Computed values

Ta10O7 (space group I4/mmm)
functional: GGA-PBE
volumetric mass density: 13.92 g/cm³
cohesive energy: 7.66 eV per atom
total density of states (TDOS) at EF: 0.39 per eV per atom

Y2Mg4Ga2Si (space group Pmc2_1)
functional: r²SCAN
volumetric mass density: 3.80 g/cm³
cohesive energy: 3.27 eV per atom
total density of states (TDOS) at EF: 0.17 per eV per atom

Ac3SbO3F3 (space group R3m)
functional: r²SCAN+rVV10
volumetric mass density: 7.73 g/cm³
E_hull (compound itself excluded from the hull): 40 meV/atom
cohesive energy: 6.27 eV per atom

Ta5Fe3Os2Sb5 (space group Imm2)
functional: GGA-PBE
volumetric mass density: 12.22 g/cm³
E_hull (compound itself excluded from the hull): 20 meV/atom
cohesive energy: 5.95 eV per atom

Ba2ScVO6 (space group Fm-3m)
functional: r²SCAN
volumetric mass density: 5.95 g/cm³
E_hull (compound itself excluded from the hull): 83 meV/atom
cohesive energy: 6.20 eV per atom

ZnFe(CO3)2 (space group R-3)
functional: r²SCAN+U
volumetric mass density: 4.19 g/cm³
E_hull (compound itself excluded from the hull): 0 meV/atom

BaMn2Sb2 (space group I4/mmm)
functional: r²SCAN+rVV10
volumetric mass density: 5.91 g/cm³
E_hull (compound itself excluded from the hull): -92 meV/atom
cohesive energy: 3.69 eV per atom

Pb2InI5 (space group I4/mcm)
functional: r²SCAN+rVV10
volumetric mass density: 6.53 g/cm³
E_hull (compound itself excluded from the hull): 16 meV/atom
cohesive energy: 2.68 eV per atom

Gd2Ru3Os2Ga9 (space group I4/mmm)
functional: r²SCAN
volumetric mass density: 10.60 g/cm³
cohesive energy: 4.76 eV per atom
total density of states (TDOS) at EF: 0.198 per eV per atom

TaMoNi6 (space group Pmm2)
functional: r²SCAN
volumetric mass density: 11.10 g/cm³
E_hull (compound itself excluded from the hull): 0 meV/atom
cohesive energy: 5.39 eV per atom
total density of states (TDOS) at EF: 0.66 per eV per atom

Ra2MgUO6 (space group P6_3mc)
functional: r²SCAN
volumetric mass density: 8.34 g/cm³
E_hull (compound itself excluded from the hull): 44 meV/atom
cohesive energy: 5.91 eV per atom

CaP2N4 (space group I-4)
functional: r²SCAN
volumetric mass density: 3.12 g/cm³
cohesive energy: 5.00 eV per atom